* 6L WS₂ (AbA/BcB/CaC/AbA/BcB/CaC), sites labeled bottom to top, uppercase for anions and lowercase for cations: r2SCAN+rVV10 (remark: not checked against measurements) electrostatic potential offset of layer 2 relative to layer 1 (averaged over each layer's atoms, layers labelled from the bottom) -46.4 mV, electron transfer into layer 2 from the underlying layer 1 1.64 ×10¹² cm⁻², electrostatic potential offset of layer 3 relative to layer 2 (averaged over each layer's atoms, layers labelled from the bottom) -54.9 mV, electron transfer into layer 3 from the underlying layer 2 1.69 ×10¹² cm⁻², electrostatic potential offset of layer 4 relative to layer 3 (averaged over each layer's atoms, layers labelled from the bottom) -55.3 mV, electron transfer into layer 4 from the underlying layer 3 1.70 ×10¹² cm⁻²
* parallel-stacked 6-layer MoS₂ with an AbA BcB AbA BcB AbA BcB sequence, sites labeled bottom to top, uppercase for anions and lowercase for cations: optB86b-vdW (remark: not checked against measurements) electrostatic potential offset of layer 2 relative to layer 1 (averaged over each layer's atoms, layers labelled from the bottom) -48.6 mV, electrostatic potential offset of layer 3 relative to layer 2 (averaged over each layer's atoms, layers labelled from the bottom) 56.8 mV, electrostatic potential offset of layer 4 relative to layer 3 (averaged over each layer's atoms, layers labelled from the bottom) -56.7 mV, electrostatic potential offset of layer 5 relative to layer 4 (averaged over each layer's atoms, layers labelled from the bottom) 56.5 mV, electrostatic potential offset of layer 6 relative to layer 5 (averaged over each layer's atoms, layers labelled from the bottom) -65.4 mV